DFT results

Formula	Symmetry	Theory	Result
Te6O11Cl2	No. 63	r2SCAN+rVV10	average partial charge on tellurium by Bader partitioning 2.46 e; average partial charge on chlorine by Bader partitioning -0.67 e; average partial charge on oxygen by Bader partitioning -1.22 e
RhLaSb	No. 194	r2SCAN+rVV10	colour parameter L* 69; redness (a*) 6; CIELAB b* (+ yellow, − blue) -5; chroma (C*_ab) 8